Compound  Space group  Case  measured  Theory  Remark  Calculated energy band gap [eV]
ZnAcAsO  P4/nmm  (101) surface plane, film 3.8 angstroms in thickness  -  hybrid DFT (HSE06)  -  2.13
IrO2  P42/mnm  -  band gap 0 eV (rutile, metallic, no gap)  hybrid DFT (HSE06)  -  0.00
Eu2Ca4Sn5Pb3  C2  -  -  hybrid DFT (HSE06)  -  0.00
Al2ScLu5N  I4mm  -  -  DFT (PBEsol)  -  0.00
BiSF  P3m1  2D slab, N = 2 layers  -  WC  -  1.01
Al2Ta2Hf  P4/mbm  (101) surface plane, film 10.8 angstroms in thickness  -  hybrid DFT (HSE06)  -  0.00
TaHfGe  I4/mmm  (001) surface plane, film 14.6 angstroms in thickness  -  hybrid DFT (HSE06)  -  0.00
Zn2MgTe3  Cmc21  (110) surface plane, film 12.8 angstroms in thickness  -  hybrid DFT (HSE06)  -  2.89
ordered Ag3TeSe3Br0.5Cl0.5  R3m  -  -  DFT (LDA)  -  0.65
BiY3Te2  C2/m  -  -  MS-B86bl  -  0.00
WCo4Al  P-3m1  (10-10) surface, 12.0 Å film  -  r2SCAN+rVV10  -  0.00
VNb2Ta3C6  C2/m  (010) surface plane, film 4.7 angstroms in thickness  -  hybrid DFT (HSE06)  -  0.00
AlLiRb2H6  Fm-3m  -  -  PBEsol+D3(BJ)  -  2.11
ordered Pb2CdTe1.5Se1.5  C2  -  -  hybrid DFT (HSE06)  -  0.76
AgLa2As  Cmcm  (001) surface plane, film 8.8 angstroms in thickness  -  DFT (PBEsol)  -  0.00
PbSr2Ba2Te5  Amm2  -  -  hybrid DFT (HSE06)  -  1.94
Rh2UGe2  P4/nmm  (100) surface plane, film 6.2 angstroms in thickness  bulk Rh2UGe2 (phase not stated): band gap 0 eV (a metal, no gap)  HSE03  not the ground state  0.00
AgLiCdSiSe4  I-4  -  -  GW (G0W0 from r2SCAN)  -  2.28
Pd3Tl2Se4  Fmmm  (110) surface plane, film 10.8 angstroms in thickness  -  HSEsol  -  0.70
MnCr2V  I4/mmm  (100) surface plane, film 6.0 angstroms in thickness  -  DFT (PBEsol)  doubtful  0.00
Na3BrI2  I4/mmm  (110) surface, 6.3 Å film  -  hybrid DFT (HSE06)  -  4.97
magnesium boron nitride  P4/mmm  (110) surface plane, film 10.9 angstroms in thickness  -  HSE12s  -  1.51
Fe2Pt2Ni3  I4/mmm  (101) surface, 7.8 Å film  -  BEEF-vdW  -  0.00
Au4LaBa  I-4m2  (100) surface plane, film 8.4 angstroms in thickness  -  hybrid DFT (HSE06)  -  0.00
PtRh2Ru  P4mm  (110) surface plane, film 7.6 angstroms in thickness  -  DFT (LDA)  -  0.00
Ag5In2Sn2  P-1  (010) surface, 10.2 Å film  -  DFT (PBEsol)  -  0.00
stannite HgCu2GeS4  -  -  HgCu2GeS4 (high-temperature orthorhombic, Pmn21): band gap 1.6 eV  HSE12  -  1.48
ZrHfN2O  I4mm  (100) surface plane, film 8.0 angstroms in thickness  -  hybrid DFT (HSE06)  -  3.51
Zr2MoHfSe8  C2/m  -  -  hybrid DFT (HSE06)  -  0.00
Ga4NAsPSb  C2  -  -  DFT (PBEsol)  -  0.59
Sn2ZnPdSr  -  thin film exposing the (100) face, ~9 Å thick, indexed on the ordered crystal's axes, outermost Pd replaced by Au  -  HSE12s+SOC  -  0.00
FrCrSe2  R-3m  (11-20) surface, 7.7 Å film  -  hybrid DFT (HSE06)  -  1.11